Formula	Symmetry	Functional	Result
intermetallic TaMo₃	P4/mmm	r²SCAN	density of states within about 0.2 eV of the Fermi level 0.473 states/eV per atom; mean Fermi velocity 6.993 10⁵ m/s; shear modulus (Hill average) 112.4 GPa; Young's modulus (Hill average) 294.3 GPa; elastic constant C11 456.7 GPa; elastic constant C12 159.3 GPa
lanthanum rhodium zinc boride LaRh₂Zn₂B	P4/mmm	r²SCAN	volume 16.4 Å³/atom